First-principles data

crystal & symmetry & case & functional & remark & result \\
\hline
dinickel silicide & Pnma & Co$_2$Si prototype, b < a < c setting, pure shear stress on (010) along [001], other strains free to relax & r2SCAN meta-GGA & - & minimum optical phonon frequency at Γ (14% shear strain, imaginary shown as negative) 2.50 THz \\
tantalum disilicide & P6$_2$22 & Sc at the Ta position (Sc$_{\mathrm{Ta}}$) & optB86b-vdW on r2SCAN geometries & not checked against measurements & solution energy of Sc relative to bulk Sc and bulk Ta -0.03 eV \\
wurtzite aluminum nitride & P6$_3$mc & Zr at the Al position neighboring Zr at the Al position (Zr$_{\mathrm{Al}}$–Zr$_{\mathrm{Al}}$), ground-state structure at each charge state q & DD-r2SCAN & the spin is unsure; not checked against measurements & (0/-) charge transition level above the VBM 5.38 eV; rate of change with pressure of E$_T$ − E$_V$ for the (0/-1) level 6 meV/GPa; pressure coefficient of the energy separation from the (0/-1) level up to the CBM 37 meV/GPa \\
initially bare NiSi(010), in the setting Pnma, whose b is the shortest axis, after adsorbing 14.2 O per nm² & - & 1.13 nm² cell & r2SCAN+rVV10 & a rebuilt layer, which a real surface needn't reach; from a provisional projection; the starting surface has a lower form & mean ICOHP of the intact Si–Ni back bonds before modification, for surface Si bonded to 3 O of the added atoms -2.17 eV; mean ICOHP of remaining silicon–nickel back bonds after the modification at surface Si attached to 3 added O -1.61 eV \\
monoclinic hafnium oxide & P2$_1$/c & C at the O position neighboring W at the Hf position (C$_{\mathrm{O}}$–W$_{\mathrm{Hf}}$), charge -1, spin 1/2, on the O site with 4 Hf at a mean 2.20 Å, about C1 symmetry, nucleus: W with 1 C at 1.85 Å and 6 O at 2.00 to 2.71 Å, part of the defect and with the most spin & HSE06 hybrid DFT & transition-metal guests' couplings missed their lab check; much of the isotropic part may be the PAW potential's error; the PAW potential made test molecules' isotropic parts too large; the orbital term is left out, and may be large; the isotropic part lacks core polarization; in a test radical the isotropic part was over 25% off the all-electron value & ¹⁸³W Fermi contact coupling a$_{iso}$ -213 MHz \\
adsorbate-free GaAs(110) & - & reaction PH3(g) → PH2* + H* (dissociative adsorption; PH2 goes to the Ga atom and H to the Bi atom) at two bonded surface atoms (bare Ga and bare Bi), 1.35 nm² surface cell & transition-state theory on RPBE//r2SCAN+rVV10 & r2SCAN+rVV10 missed its lab check on barriers; a higher saddle may lie on the way & base-10 logarithm of the per-site rate (s⁻¹, per free site) of barrier crossing from the gas at 1 Torr and 400 °C -7.1; base-10 logarithm of the per-site rate (s⁻¹, per free site) of barrier crossing from the gas at 1 Torr and 550 °C -5.2; base-10 logarithm of the per-site rate (s⁻¹, per free site) of barrier crossing from the gas at 1 Torr and 700 °C -3.9 \\
N vacancy with 2 H atoms added near the interface between Al$_2$SiO$_5$ and GaN(0001) & - & 1.5 Å from the Al$_2$SiO$_5$/Ga-face GaN(0001) interface (interface 1), on the GaN side & r2SCAN meta-GGA & one site in one model; one charge is only metastable; its depth differs with its charge; the same calculation in HSE06 missed its lab check & ε(+1/0) − E$_{VBM}$, GaN 2.53 eV; ε(+1/-1) − E$_{VBM}$, GaN 2.62 eV; ε(0/-1) − E$_{VBM}$, GaN 2.71 eV \\
vacuum-separated Hf$_{0.5}$Zr$_{0.5}$O$_2$ (100) slab containing 6 cation planes and constructed from the antipolar orthorhombic structure (space group Pbca) & - & bare slab biaxially strained by +3%, Hf and Zr on alternating cation planes, indices based on a 10.0 × 5.2 × 5.1 Å unit cell & r2SCAN+rVV10 & not checked against measurements; it may have no barrier to the lower form; only metastable & E$_{surf}$ (mean of both faces, relative to the equally strained crystal) 2.03 J/m2; formation energy from unstrained monoclinic (P21/c) bulk 692.2 meV per cation; energy relative to the most stable structure found for this film 58 meV per cation; vacuum-level difference ΔE$_{vac}$ between the two sides (absolute value) 0.00 eV \\
the transition state for diffusion of P into the Nb(110) surface & - & 1.6 P atoms/nm², between its most stable site on the surface and that 2.15 to 4.3 Å deep & rev-vdW-DF2 & - & height of the phosphorus atom over the uppermost atoms of the pristine surface -1.72 Å; shortest P–Nb distance 2.27 Å; Bader charge of the phosphorus atom -1.27 e \\
gas-phase protolysis Cu(hfac)(vtms) + H2O2 → Cu(vtms)(OOH) + Hhfac & - & Hhfac: hexafluoroacetylacetone (enol), hfac: hexafluoroacetylacetonate, vtms: vinyltrimethylsilane, SiC5H12 & collision-limit rate theory on ωB97M-V//ωB97X-D3(BJ) & this method missed its lab check on rates; no saddle was found, and the real rate may be far lower & upper-bound log₁₀[k$_∞$(100 °C)/(cm³ molec⁻¹ s⁻¹)] -24.9; upper-bound log₁₀[k$_∞$(200 °C)/(cm³ molec⁻¹ s⁻¹)] -21.2; upper-bound log₁₀[k$_∞$(300 °C)/(cm³ molec⁻¹ s⁻¹)] -18.8; upper-bound log₁₀[k$_∞$(400 °C)/(cm³ molec⁻¹ s⁻¹)] -17.1 \\
reaction Ta(NH3)Cp(CO)4* → Ta(NH3)Cp(CO)3* + CO* on N-terminated ε-TaN(10-11) & - & - & rev-vdW-DF2 & - & TS Ta···C distance (bond cleavage) 2.95 Å; magnitude of the imaginary frequency at the transition state in the rigid-slab approximation 196 1/cm; net QTAIM charge on the adsorbate in the transition state -3.09 e; change in forward activation energy on including zero-point energy -0.01 eV \\
amorphous 2:1:3 indium-gallium-zinc oxide & - & O atom (bonded to 1 In and 3 Zn at 1.85 to 2.25 Å), sample 5, generated by quenching, no defect introduced & HSE06 on r2SCAN geometries & such values missed their lab check; a learned potential made the glass & ¹⁷O C_Q 3.54 MHz \\
AlH3(N(CH3)3) adsorbed on Al-terminated Al3Ti(110) precovered with 15.0 F per nm² & - & 1.4 nm² cell & r2SCAN+rVV10//rev-vdW-DF2 & the same calculation in rev-vdW-DF2 missed its lab check on clean surfaces; the surface itself rearranges; the layer rearranges into a lower form than its reference; an adsorbed state may be short-lived; it may split as it lands; may include a further rebuilding of the surface & adsorption energy, with more negative values meaning stronger binding -0.76 eV \\
initially pristine α-Al$_2$O$_3$(1$\bar{1}$02) with HF adsorbed at 6.6 nm⁻² & - & 1.22 nm² surface cell & r2SCAN+rVV10 & - & energy of the highest occupied electronic state in the slab's upper half, with the vacuum level at zero -8.62 eV; E$_{CBM}$ − E$_{vac}$ for the slab's top half -2.79 eV \\
β-phase Si$_3$N$_4$(0001) with surface densities of 6.0 nm⁻² for fluorine and 6.0 nm⁻² for NH & - & ligand transfer F* + AlCl3 → Cl* + AlFCl2, which hands Cl to a top Si atom (originally bonded to 3 N and 1 F), 1.50 nm² surface cell & HSE06-D3(BJ)//r2SCAN+rVV10 & not checked against measurements & adsorption energy before reaction (negative if bound) -1.13 eV; reaction energy ΔE = E(separated products) − E(separated reactants) 0.32 eV; E(adsorbed products) − E(separated reactants) -0.82 eV; product desorption energy 1.14 eV \\
gaseous TeH(NiPr2) & - & name: (diisopropylamido)hydridotellurium & G0W0@ωB97X-D3(BJ)//ωB97X-D3(BJ) & not checked against measurements & electron binding energy of occupied level 20, numbered downward from the highest with degenerate levels taken together 23.3 eV; electron binding energy of occupied level 21, numbered downward from the highest with degenerate levels taken together 25.0 eV; electron binding energy of occupied level 22, numbered downward from the highest with degenerate levels taken together 27.6 eV \\